Calculated properties

Within DFT-PBEsol, monoclinic Mg4Zn3O7 (C2/m) (C2/m chemical order, 52% hetero-pairs) (remark: doubtful) is found to have a harmonic mean of the directional hole effective masses of 1.282 m0.